DFT results

HSE predicts that monoclinic Zn₃In₈Sn₃N₁₄ [#4] has a calculated direct gap E_g^dir of 0.97 eV.
HSE predicts that rhombohedral Y₃IrO₆ [#148] has a calculated direct gap E_g^dir of 3.85 eV.
HSE predicts that monoclinic Ra₂ZrSi₂O₈ [#12] has a calculated direct gap E_g^dir of 5.96 eV and a calculated band gap including spin-orbit coupling of 5.76 eV.
HSE predicts that trigonal CaO₂ (calcium dioxide) [#152] has a calculated direct gap E_g^dir of 5.85 eV.
HSE predicts that CsMg3GeSb [P4/nmm] has a calculated direct gap E_g^dir of 1.01 eV and a calculated density of 3.84 g/cc.
HSE predicts that ZnGeAs2 [P-4m2] has a calculated direct gap E_g^dir of 0.29 eV. When ZnGeAs2 (chalcopyrite, I-42d) is measured, the band gap is 1.16 eV.
r2SCANh predicts that monoclinic Zr₃TaO₃NS₄ [#4] has a calculated direct gap E_g^dir of 3.35 eV, a calculated band gap including spin-orbit coupling of 2.99 eV, a calculated density of 5.87 g/cc and a signed distance to the hull of all other phases (positive above) of 41 meV atom⁻¹.
HSE gives rhombohedral InGaTe₂ [#160] a calculated direct gap E_g^dir of 1.07 eV.